Computed values

amorphous As35Ge23Ag5Se37 by r2SCAN+rVV10 (remark: a learned potential made the glass; this method failed its lab check; its conductivities tend to be low) => vibrational thermal conductivity at 600 K in the Allen–Feldman model 0.183 W/m·K